First-principles data

Q: What does r²SCAN on HSE06 geometries give for boron incorporated on the gallium sublattice next to the gallium self-interstitial in alpha-gallium mononitride (charge 0, spin 1/2, about Cs symmetry, nucleus: N with 4 Ga at 1.91 to 1.98 Å, 2.66 Å from the atom with the most spin, mean of 2 alike)?
A: The C<sub>Q</sub>(¹⁴N) is -0.97 MHz and the N↑ − N↓ in the atom's Voronoi cell is 0.011 electrons.